Calculated properties

HSE06 gives Ta2Co3Si (P63/mmc, #194) a density of states within about 0.4 eV of the Fermi level of 0.602 states/eV per atom.
HSE06 gives Sr2HfTe4 (Pbam, #55) a theoretical smallest direct gap of 1.045 eV.
PBEsol predicts that a (0001) film of Pt2Cu (about 13 Å thick, with Pd for the outermost Pt) has a work function of 5.35 eV.
PBEsol+DMFT predicts that NaMoTl2F6 (Fm-3m, #225) has a largest lasting moment of a d shell in the paramagnet of 2.855 μB and a largest instantaneous moment of a d shell of 2.954 μB.
SCAN predicts that a substitutional tin impurity at the iron site in Fe2Al3Si (Fd-3m, #227) (1 in 8) has a density of states within about 0.4 eV of the Fermi level of 0.471 states/eV per atom.
HSE06 predicts that a substitutional silicon impurity at the phosphorus site in In4PAs3 (Pm, #6) (1 in 4) has a theoretical widest gap near the Fermi level of 0.587 eV and a theoretical gap between filled and empty levels of 0.000 eV.
LDA gives MnAl5 (P6322) a density of states within about 0.4 eV of the Fermi level of 0.422 states/eV per atom.
HSE06 gives Ag4Cu3 (I4mm) a theoretical band gap of 0.00 eV.